* RbGdW2O8 in C2/c: r2SCAN+U+rVV10 density ρ 7.62 g/cc, signed distance to the hull of all other phases (positive above) -43 meV atom⁻¹
* La3ScO6 in Ia-3: r2SCAN density ρ 5.57 g/cc, signed distance to the hull of all other phases (positive above) 119 meV atom⁻¹, cohesive energy per atom 6.93 eV atom⁻¹
* Ag2BeSnTe4 in I-4: r2SCAN density ρ 5.84 g/cc, signed distance to the hull of all other phases (positive above) -4 meV atom⁻¹, cohesive energy per atom 2.97 eV atom⁻¹
* Cs16Ag7Nd8SnBr48 in Fm-3m: HSEsol density ρ 4.52 g/cc, signed distance to the hull of all other phases (positive above) 57 meV atom⁻¹
* Cu2Te2Se in P-1: r2SCAN density ρ 6.28 g/cc, signed distance to the hull of all other phases (positive above) 105 meV atom⁻¹, cohesive energy per atom 2.98 eV atom⁻¹, DOS at EF 0.22 per eV per atom
* Y4C7 in P2_1/c: r2SCAN+rVV10 density ρ 4.62 g/cc, signed distance to the hull of all other phases (positive above) -31 meV atom⁻¹, cohesive energy per atom 6.95 eV atom⁻¹, DOS at EF 0.01 per eV per atom
* Ti2V2Co in I4/mmm: r2SCAN density ρ 6.12 g/cc, signed distance to the hull of all other phases (positive above) 18 meV atom⁻¹, cohesive energy per atom 4.84 eV atom⁻¹, DOS at EF 1.08 per eV per atom
* Gd4Zr3O12 in P-1: r2SCAN+rVV10 density ρ 7.05 g/cc, signed distance to the hull of all other phases (positive above) -25 meV atom⁻¹, cohesive energy per atom 7.46 eV atom⁻¹